Computed values

Experiment gives Cr2B (phase not stated) a work function of 2.58 eV (298 K). r²SCAN predicts that a (211) slab of tetragonal Cr2B (without spin polarization) has a work function Φ of 4.91 eV.
HSE06 predicts that Ga23SbB8N32 (#1) has an enthalpy of formation of -0.48 eV atom⁻¹.
PBE0 predicts that Ni2RuRe3O11F (#38) has a net magnetization of 0.11 μB/atom.
r²SCAN gives CsBaAu2Al (Cmcm) a volumetric mass density of 5.83 g/cm³, a decomposition energy (negative if stable) of 110 meV per atom, an energy of cohesion of 3.10 eV atom⁻¹ and a DOS(EF) of 0.75 per eV per atom.
r²SCAN gives a (100) slab of double perovskite Sr2ZnWO6 (#14) (remark: perhaps lowered by a distortion) a surface energy σ of 1.07 J m-2.
r2SCAN+rVV10 gives the (10-2) surface of MoS3 (P21/m) a surface energy σ of 0.22 J m-2.
r2SCAN+rVV10 predicts that a (131) slab of K3NaSn2S6 (#12) has a surface energy σ of 0.32 J m-2.
r²SCAN predicts that Zr11TiSn6 (#162) has a cell volume per atom of 21.9 Å³/atom.
r²SCAN gives RuPd2Al2Pb (#123) a volumetric mass density of 9.97 g/cm³, a decomposition energy (negative if stable) of 82 meV per atom, an energy of cohesion of 4.70 eV atom⁻¹ and a DOS(EF) of 0.28 per eV per atom.
r²SCAN gives a (131) slab of Ti2TaN3 (#12) a surface energy σ of 1.40 J m-2.
r²SCAN predicts that a (221) slab of CoFe3N4 (#215) has a surface energy σ of 1.52 J m-2.
In experiments on TeSeO4 (Cc), the density is 4.927 g/cm³ (X-ray diffraction). optB88-vdW predicts that TeSeO4 (#4) has a volumetric mass density of 5.12 g/cm³ and a decomposition energy (negative if stable) of 13 meV per atom.
HSE06 predicts that Ba2LuGaSe5 (#36) (elements: metals) has a formation energy of the most stable exchange antisite pair of 1.36 eV.
r2SCANh predicts that La8Ga16O35Se (Cm) has a cell volume per atom of 13.7 Å³/atom.
r2SCAN+rVV10 predicts that Sn(BF4)2 (#12) has a net magnetization of 0.00 μB/atom.
r2SCAN+rVV10 predicts that TlGaSiSe4 (I222) has a calculated band gap of 2.40 eV.